compound; space group; system; theory; remark; result
unsupported (100) nanosheet comprising 6 cationic layers of orthorhombic Pca21-HfO₂; -; unpassivated film, in-plane lattice biaxially strained by -1.5%, c is the polar axis; r2SCAN+rVV10; not checked against measurements; "separation of cation layers 1 and 2 (layer 1 outermost, mean of the two faces) 2.681 Å; separation of cation layers 2 and 3 (layer 1 outermost, mean of the two faces) 2.662 Å; separation of cation layers 3 and 4 (layer 1 outermost, mean of the two faces) 2.654 Å"
gas-phase dissociative electron attachment e⁻ + SnH3(NHMe) → SnH2(NHMe)⁻ + H; -; -; r2SCAN-D4//ωB97X-D3(BJ); not checked against measurements; 0 K thermochemical limit for the reaction 1.13 eV
gas-phase reaction AlEt3(NCMe) → AlEt3 + MeCN; -; NCMe: acetonitrile; PBE0-D3(BJ); -; "Al-N bond length to the leaving ligand in the reactant 2.051 Å; Σ(Wiberg-Mayer bond orders) to the leaving ligand 0.43; reciprocal of the compliance constant of the bond that breaks 80 N/m; Bader fragment charge of the leaving ligand before dissociation -0.01 e; De to unrelaxed fragments 100 kJ mol⁻¹"
amorphous In-Ga oxide (In:Ga = 1:5); -; "Ga atom (neighbours O at 1.85, 1.89, 1.92, 1.97 and 2.11 Å; nearest metal Ga at 2.91 Å; 4.99 Å from the defect) at an O vacancy (charge +1; the missing O was bonded to 1 In and 3 Ga; nearest metals Ga at 1.9 Å, Ga at 2.2 Å, Ga at 2.3 Å, In at 2.5 Å and Ga at 3.4 Å)"; HSE06 on r2SCAN geometries; "a learned potential made the glass; this form is never the stable one in HSE06"; "atomic s spin population ρs in the PAW sphere 0.005 electrons; p-orbital spin population in the atom's PAW sphere 0.004 electrons; spin-up minus spin-down d occupation in the atom's PAW sphere 0.001 electrons"
amorphous form of InGaZnO₄; -; "Zn atom (bonded to 4 O; 3.57 Å from the defect) at an O vacancy holding one H (charge -1; as H on metal; the missing O was bonded to 1 In, 1 Ga and 1 Zn; nearest metals In at 1.5 Å, Ga at 1.6 Å, Ga at 2.6 Å, Ga at 3.5 Å and Ga at 3.6 Å)"; DFT-r2SCAN; "such values missed their lab check; a learned potential made the glass; the structure isn't a minimum in HSE06; metals trap two of the electrons, and in HSE06 such forms are almost never as stable as charge +1"; "zinc-67 quadrupolar coupling C_Q 22.1 MHz; EFG asymmetry parameter η 0.68"
pseudomorphic Co/Pt(111); -; -; rev-vdW-DF2; the same calculation in r2SCAN+rVV10 missed its lab check on wetting; "incremental formation energy per atom of layer 1 vs. unstrained bulk metal (negative values indicate wetting) 0.42 eV; energy cost per atom of growing monolayer 2 from strain-free bulk metal 0.10 eV; energy cost per atom of growing monolayer 3 from strain-free bulk metal 0.34 eV; Δγ for the first monolayer, bulk-metal reference 0.99 J m-2; binding energy per atom of the first monolayer relative to free atoms (positive = bound) 4.75 eV; first-monolayer subsurface energy relative to the surface overlayer, per atom (negative if burial is favoured) -0.69 eV"
(2×1)-reconstructed Si₀.₅Ge₀.₅(100) with each dimer atom capped by one H; -; "reaction BuSH → SBu* + H* (by S-H scission, opening one of the surface's Si-Ge bonds; BuSH = butanethiol), 1.22 nm² supercell"; HSE06-D3(BJ)//r2SCAN+rVV10; "not checked against measurements; one random arrangement of the alloy"; reaction energy before product desorption, relative to the separated reactants -0.80 eV
NH₂⁻ formation from gaseous In(NH₂)₃ by electron-induced ion-pair dissociation, leaving In(NH₂)₂⁺; -; -; r2SCAN-D4//ωB97X-D3(BJ); not checked against measurements; 0 K thermochemical limit for the reaction 9.00 eV
gaseous 1-methylcyclopentadiene (MeCpH); -; "C atom (bonded to H and 2 C; C-C 1.35 to 1.50 Å), free gas-phase molecule"; r2SCAN ΔSCF on r2SCAN+rVV10 geometries; -; "C 1s BE (vs. E_vac, one-point calibration to experiment) 289.71 eV; C 1s core-level shift with respect to C bound to 4 H atoms in gaseous CH₄ -1.13 eV; initial-state contribution to the C 1s core-level shift relative to C bonded to 4 H in gas-phase CH₄ 0.34 eV; final-state component ΔE_final of the C 1s shift from C bonded to 4 H in CH₄ gas -1.47 eV"
orthorhombic (Pca2_1) Hf₀.₅Zr₀.₅O₂(001) ferroelectric capacitor with W(110) electrodes at zero bias; -; 8 cation planes thick, ordered alloy, bcc W strained to fit the film, single domain, polarization counted from cubic fluorite, with Si in place of all the outermost cations at its top interface, polarized away from the top interface, at the interface that the polarization points away from; r2SCAN+rVV10; "not checked against measurements; an interface reacted; the film reconstructed here"; "distance between the film's outermost cation plane and the first electrode plane 2.67 Å; intralayer buckling of the electrode's 1st layer 0.23 Å; net Bader charge on the half of the electrode adjacent to the interface 5.46 e/nm²; average atoms-in-molecules (AIM) charge q(O) of the film's outermost oxygen -1.31 e; Δz_max of the film's O beyond its outermost cations 1.43 Å"
Cl in place of one Si atom in the top plane of the Si-terminated tetragonal MoSi2(112) surface; -; Cl relaxes off the site; rev-vdW-DF2; -; "Δz of Cl from the topmost clean-surface atoms (positive outward) 1.04 Å; Δr(Cl) relative to the lattice site 1.54 Å; r(Cl–nearest Mo) 2.42 Å; Bader charge on Cl -0.57 e; max. host atom displacement 0.17 Å"
monoclinic (P21/c) ZrO2 with La on 12.5% of the cation sites, Ge on 6.25% of the cation sites and compensating vacancies on 3.12% of the O sites; -; stress-free, one quasi-random Zr26La4Ge2O62 cell; r2SCAN+rVV10; -; "cell angle beta 98.5 °; volume per cation 35.87 Å3"
Si(111), with one H on each top Si atom; -; "band of the C-H stretch of CH2 bonded to C and N (the higher in wavenumber of 2 such; 3 modes per cell) at the reacting site after the step Si-H* + Hf(NEtMe)4 → Si-Hf(NEtMe)3* + HNEtMe, 1.2 nm² cell"; rev-vdW-DF2; the product may have lower forms; average length of the stretching bonds 1.103 Å
alpha-Ga₂O₃; R3̄c; substitutional C impurity at the O site (C_O), C shifted off its lattice site (interstitial-like, adjacent vacancy), net defect charge +4, no phonon scattering by carriers, direction-averaged; PBEsol (partly with r2SCAN force constants) + T-matrix and Boltzmann transport; "the same calculation in r2SCAN missed its lab check on dopants that give free carriers; the defect's scattering is probably a little low"; "threshold defect concentration (10% decrease in lattice thermal conductivity κ_lat, 300 K) 1.1e+19 per cm³; threshold defect concentration (50% decrease in lattice thermal conductivity κ_lat, 300 K) 1.8e+20 per cm³"
amorphous Si3N4 with 4.3 NH2 and 4.3 NH per nm², carrying the product of Mo(C6H6)2 → Mo(C6H6)* + C6H6; -; reaction Mo(C6H6)* + H2 → Mo(H2)* + C6H6 (with the co-reactant's H-H bond parted), 1.16 nm² cell, gas at 10 Pa; transition-state theory on HSE06-D3(BJ)//r2SCAN+rVV10; "not checked against measurements; a higher saddle may lie on the way; a lower path may exist; a structure isn't fully relaxed; includes a rearrangement of the surface; its edge-sharing tetrahedra may be unusually reactive; its electronic state is in doubt; one patch of a glass that a learned potential made; the adsorbed molecule has a nearly broken bond; the precursor's own reaction is doubtful; the products lie above the transition state; the saddle may be that of another motion; the slab has a lower form; with estimated vibrations"; decadic logarithm of the rate coefficient in s⁻¹ for reaction out of the adsorbed state at 250 °C -8.1
gaseous NbBr2; -; name: niobium dibromide; binary-encounter-Bethe (BEB) theory on Hartree-Fock orbitals with an ωB97M-V threshold; "not checked against measurements; Hartree-Fock's electronic state may differ from DFT's"; "peak electron-impact TICS 12.7 Å²; energy of the electron-impact ionisation cross-section maximum 62 eV"
aqueous conversion of [Ba(HPO4)(H2O)8] (capped square antiprismatic, singlet, ligand bound by 1 phosphoryl O, protonated at phosphoryl O) to [Ba(HPO4)(H2O)6] (dodecahedral, singlet, ligand bound by 1 phosphoryl O and 1 phosphoryl OH, protonated at coordinated phosphoryl O); -; "balanced by liquid water; ligand, in any protonation state: phosphate"; LC-ωPBE-D3(BJ)/SMD//B3LYP-D4 with no outer waters; not checked against measurements; standard Gibbs free energy change at 25 °C 1.6 kJ mol⁻¹
exchange reaction Ge(OH)₃(OGeF₂(OH)) + H₃PO₄ → P(O)(OH)₂(OGeF₂(OH)) + Ge(OH)₄ in aqueous medium; -; 1 M in pure H2O, no dissociation, no explicit solvent waters; ωB97M-V/SMD//B3LYP-D4; checked against only a few measurements; "Gibbs free energy change for the reaction at 25 °C 14.5 kJ mol⁻¹; electronic energy change of the reaction 15.8 kJ mol⁻¹"
aqueous cleavage of the Si-H bond of Si(BH3⁻)(SiH3)(OH)-H (a cluster model of silicon with boron) by HF; -; associative pathway, 3 additional explicit waters, etchant concentration 1 mol/L; ωB97M-V/C-PCM//B3LYP-D4; "this method missed its lab check; the change with temperature is unreliable"; per-bond log10 TST rate (rate in s⁻¹) for 1 M etchant at T = 80 °C -6.7
Ru(0001), with a quarter layer of O in hcp hollows (2×2); -; "C atom (bonded to H, 2 C and Ru; one of 4 alike) of intact adsorbed tricarbonyl(1,3-cyclohexadiene)ruthenium, coverage 0.99 per nm²"; RPBE ΔSCF on r2SCAN+rVV10 geometries; its lab check passed, but had no case like this; Fermi-referenced C 1s XPS binding energy calibrated to a single measured peak 283.99 eV
gas-phase reaction NH3 + Si(OCH3)(OSiH3)3 → CH3OH + Si(NH2)(OSiH3)3; -; "second reactant: a molecular model of a methoxy group; surface modeled: silica"; transition-state theory with Eckart tunneling on ωB97M-V//ωB97X-D3(BJ); not checked against measurements; "base-10 logarithm of the limiting high-pressure rate constant k∞ in cm³ molecule⁻¹ s⁻¹ at 100 °C -33.5; base-10 logarithm of the limiting high-pressure rate constant k∞ in cm³ molecule⁻¹ s⁻¹ at 200 °C -29.6; base-10 logarithm of the limiting high-pressure rate constant k∞ in cm³ molecule⁻¹ s⁻¹ at 300 °C -27.0; base-10 logarithm of the limiting high-pressure rate constant k∞ in cm³ molecule⁻¹ s⁻¹ at 400 °C -25.1"
Zr in place of Ga at the 180° domain wall on (10-10) in wurtzite GaN; -; the zigzag inversion boundary IDB*, charge +1, one defect per 99 Å² of wall; r2SCAN+rVV10; "not checked against measurements; uncorrected for its images' field, which can attract the wall"; "defect–domain-wall binding energy (positive = attractive) 0.077 eV; unsigned energy difference of the defect between the two domains 0.000 eV"
reaction Al(hfac)(CH3)2* → Al(hfac)(CH3)* + CH3* on Cu(111); -; hfac: hexafluoroacetylacetonate; rev-vdW-DF2; -; "transition-state Al–C bond length for the bond being broken 2.39 Å; magnitude of the imaginary frequency at the transition state in the rigid-slab approximation 103 cm^-1; net atomic Bader charges summed over the adsorbate in the transition state -0.56 e; ZPE correction to the forward barrier -0.05 eV"
monoclinic Al₇BN₈; Cm; substitutional Mo impurity at the Al site (Mo_Al), chemically ordered alloy, 4b site, 4 N neighbors, mean bond length 1.90 Å; DFT-r2SCAN; the spin is unsure; μ_Mo in the PAW sphere at defect charge state q = -2 2.20 Bohr magnetons
a-Ga-Zn-O (cation ratio Ga:Zn = 5:1); -; "O atom (bonded to 3 Ga; 2.77 Å from the defect) at interstitial H (charge -1; as a hydroxyl; nearest metals Ga at 2.4 Å, Ga at 2.6 Å, Ga at 2.6 Å, Ga at 2.8 Å and Zn at 2.8 Å)"; DFT-r2SCAN; "not checked against measurements; a learned potential made the glass; it may ionize in a larger cell; metals trap two of the electrons, and in HSE06 such forms are almost never as stable as charge +1; includes a lasting rearrangement of the glass; without the cell's charged background, about 0.2 eV higher per unit of positive charge; with the core hole its sign may differ"; "O 1s BE shift (initial state only) vs. mean O BE of the defect-free film -0.27 eV; initial-state O 1s core-level binding energy shift relative to the same atom in the defect-free structure 0.04 eV"
zinc-blende GaP; -; substitutional Cu impurity at the Ga site (Cu_Ga), net charge -2 e; DFT-r2SCAN; -; Cu off-centering distance d_off 0.00 Å
InAs; F-43m; perfect screw dislocation, Burgers vector 1/2⟨110⟩, line along ⟨110⟩, core structure: glide set, reconstructed with a double period, dipole array with cores 21 Å apart; HSE06 on r2SCAN geometries; not checked against measurements; line energy of the dislocation, sum of core energy and elastic strain energy 0.624 eV/Å
gas-phase dissociation GeMeF → GeMe + F; -; -; CCSD(T)//ωB97X-D3(BJ); not checked against measurements; bond cleavage energy at 0 K 5.46 eV
amorphous phase of In-Ga-Zn-O with 1:3:2 cation stoichiometry; -; "O atom (bonded to 1 In and 3 Zn; 3.01 Å from the defect) at interstitial H (charge -1; as H on metal; nearest metals Ga at 1.6 Å, Ga at 2.5 Å, Zn at 2.8 Å, Zn at 2.9 Å and Zn at 3.4 Å)"; DFT-r2SCAN; "such values missed their lab check; a learned potential made the glass; usually not the lowest form at this charge; includes a lasting rearrangement of the glass"; "C_Q(¹⁷O) -2.95 MHz; EFG asymmetry parameter η 0.59"
gas-phase reaction SrBr2 → SrBr + Br; -; -; a collision-limit estimate on CCSD(T)//PBE0-D3(BJ); not checked against measurements; "log10 of an upper bound on the high-pressure rate constant in s⁻¹ at 200 °C -30.1; log10 of an upper bound on the high-pressure rate constant in s⁻¹ at 300 °C -22.1; log10 of an upper bound on the high-pressure rate constant in s⁻¹ at 400 °C -16.5"
H on O's site in a stack of amorphous Al2O3 between TiN(001) electrodes with 5.2 more O per nm²; -; 1.8 Å from the electrode's outer plane at interface 1, at a site bonded to 2 Al + 1 Ti, 8.6×10¹³ per cm²; DFT-PBEsol; "one site in one model; only its sign was checked against measurements"; change in electron barrier height, ΔΦB,n (positive = higher EWF) -0.10 eV
AlN(101̄0) passivated with one NH₂ group on every outermost Al and one H atom on every outermost N; -; "band of the bend of NH bonded to Al and Mo (mixed with the antisymmetric Mo-O stretch of O bonded to Mo; one mode per cell) at the reacting site after the step N-H* + MoO2Cl2 → N-MoO2Cl* + HCl, cell area 0.9 nm²"; DFT-PBEsol; "not checked against measurements; the product may have lower forms"; out-of-plane IR intensity per cell 90 km/mol